Computed values

Task: estimate the r2SCAN+rVV10 result for the etch step (*Si)GeH2Cl + H2O(g) → *SiH + GeH2Cl(OH)(g) (H2O breaking the last Ge-Si back bond) on Si(111), with one H on each top Si atom (1.15 nm² cell).
Answer: Ge-O distance at the transition state (a bond that the reaction forms) 1.94 Å, Si-H distance at the transition state (a bond that the reaction forms) 2.06 Å, O-H distance at the transition state (a bond that the reaction breaks) 1.08 Å, Ge-Si distance at the transition state (a bond that the reaction breaks) 3.09 Å and lower bound on the transition state's imaginary frequency 240 cm-1